Calculated properties

* TaWMo2 [Fm-3m]: DFT-r2SCAN second-order elastic constant C44 99.57 GPa, ħω_p (directional average) 7.422 eV, orientation-averaged ρλ product 7.872 10⁻¹⁶ Ω m², Poisson's ratio (Hill) 0.306, longitudinal wave speed cL in a polycrystal 5.480 km s⁻¹, shear sound speed (polycrystalline) 2.896 km s⁻¹
* Ru-Rh compound Ru₃Rh [P6̄m2]: PET-OMat-S (machine-learned potential) second-order elastic constant C44 124.6 GPa, Poisson's ratio (Hill) 0.269, longitudinal wave speed cL in a polycrystal 6.324 km s⁻¹, shear sound speed (polycrystalline) 3.554 km s⁻¹, Debye temperature from elastic constants 490.4 K
* InPd2Sb [P-6m2]: PET-MAD-S 1.6 (machine-learned potential) second-order elastic constant C44 58.72 GPa, Poisson's ratio (Hill) 0.417
* HgCdS2 [R3m]: PET-OMAD-S (machine-learned potential) second-order elastic constant C44 13.65 GPa, Poisson's ratio (Hill) 0.380, longitudinal wave speed cL in a polycrystal 3.579 km s⁻¹, shear sound speed (polycrystalline) 1.572 km s⁻¹, Debye temperature from elastic constants 180.7 K
* ordered GaP₀.₅As₀.₅ [R3̄m], lattice fixed to that of Al₂PAs: PET-OMat-S (machine-learned potential) second-order elastic constant C44 55.01 GPa, Poisson's ratio (Hill) 0.359, longitudinal wave speed cL in a polycrystal 4.940 km s⁻¹, shear sound speed (polycrystalline) 2.314 km s⁻¹, Debye temperature from elastic constants 299.0 K
* titanium palladium germanide TiPdGe [F4̄3m]: DFT (LDA) second-order elastic constant C44 81.15 GPa, Poisson's ratio (Hill) 0.340, longitudinal wave speed cL in a polycrystal 5.607 km s⁻¹, shear sound speed (polycrystalline) 2.762 km s⁻¹, Debye temperature from elastic constants 362.4 K
* zircon-type AsLuO₄: DFT-PBEsol second-order elastic constant C44 69.12 GPa, highest zone-center phonon frequency of the computed cell 867.4 cm⁻¹, Poisson's ratio (Hill) 0.309, longitudinal wave speed cL in a polycrystal 5.818 km s⁻¹, shear sound speed (polycrystalline) 3.058 km s⁻¹, Debye temperature from elastic constants 436.8 K
* AlB2-type B₂Nb [P6/mmm]: DFT-PBEsol second-order elastic constant C44 240.5 GPa, highest zone-center phonon frequency of the computed cell 810.9 cm⁻¹, Poisson's ratio (Hill) 0.202, longitudinal wave speed cL in a polycrystal 9.294 km s⁻¹, shear sound speed (polycrystalline) 5.681 km s⁻¹, Debye temperature from elastic constants 894.6 K; vs experimental value: Debye temperature = 720 K (300 K)
* B2 RuZr [Pm3̄m]: DFT (LDA) second-order elastic constant C44 67.19 GPa, Poisson's ratio (Hill) 0.323, longitudinal wave speed cL in a polycrystal 5.752 km s⁻¹, shear sound speed (polycrystalline) 2.945 km s⁻¹, Debye temperature from elastic constants 386.2 K
* delafossite InCuO2 [R-3m]: DFT-PBEsol second-order elastic constant C44 17.82 GPa, highest zone-center phonon frequency of the computed cell 656.0 cm⁻¹, Poisson's ratio (Hill) 0.374, longitudinal wave speed cL in a polycrystal 5.362 km s⁻¹, shear sound speed (polycrystalline) 2.403 km s⁻¹, Debye temperature from elastic constants 337.4 K
* ordered Cd₀.₇₅Hg₀.₂₅S [P4̄m2]: PET-OMAD-S (machine-learned potential) second-order elastic constant C44 24.41 GPa, Poisson's ratio (Hill) 0.376, longitudinal wave speed cL in a polycrystal 3.826 km s⁻¹, shear sound speed (polycrystalline) 1.704 km s⁻¹, Debye temperature from elastic constants 196.1 K
* MgPb₂S₂Se [P3̄m1]: PET-OMAD-S (machine-learned potential) second-order elastic constant C44 44.20 GPa, Poisson's ratio (Hill) 0.277, longitudinal wave speed cL in a polycrystal 3.789 km s⁻¹, shear sound speed (polycrystalline) 2.104 km s⁻¹, Debye temperature from elastic constants 243.0 K
* molybdenum arsenide MoAs [I4₁md]: PET-OMAD-S (machine-learned potential) second-order elastic constant C44 66.48 GPa, Poisson's ratio (Hill) 0.338, longitudinal wave speed cL in a polycrystal 5.604 km s⁻¹, shear sound speed (polycrystalline) 2.774 km s⁻¹, Debye temperature from elastic constants 368.8 K
* Au, at 3 gigapascals: DFT-PBEsol second-order elastic constant C44 41.72 GPa, Poisson's ratio (Hill) 0.432, longitudinal wave speed cL in a polycrystal 3.432 km s⁻¹, shear sound speed (polycrystalline) 1.188 km s⁻¹, Debye temperature from elastic constants 157.3 K; vs experimental value: Au (Fm-3m) at ambient pressure: longitudinal speed of sound = 3.24 km/s (approximate), transverse speed of sound = 1200 m/s (293 K, hard-drawn), Debye temperature = 164 K (calorimetric); Au (cubic, Fm-3m) at ambient pressure: C44 = 42 GPa (single crystal, 296.5 K); Au (fcc, Fm-3m) at ambient pressure: Poisson's ratio = 0.42
* W-Re compound W₃Re [P4₂/mmc]: MACE-MPA-0 (machine-learned potential) second-order elastic constant C44 74.67 GPa, Poisson's ratio (Hill) 0.366, longitudinal wave speed cL in a polycrystal 4.880 km s⁻¹, shear sound speed (polycrystalline) 2.240 km s⁻¹, Debye temperature from elastic constants 298.2 K; vs experimental value: W0.75Re0.25 (alloy, A2 (bcc), Im-3m): Debye temperature = 351 K (calorimetric, low-temperature limit)
* α-Sc: PET-MAD-S 1.6 (machine-learned potential) second-order elastic constant C44 34.93 GPa, Poisson's ratio (Hill) 0.208, longitudinal wave speed cL in a polycrystal 5.649 km s⁻¹, shear sound speed (polycrystalline) 3.430 km s⁻¹, Debye temperature from elastic constants 384.7 K; vs experimental value: C44 = 27.7 GPa (single crystal), Poisson's ratio = 0.279 (hcp, α, 298 K), longitudinal speed of sound = 5.57 km/s, transverse speed of sound = 3.07 km/s, Debye temperature = 359 K (hex, low-temperature value)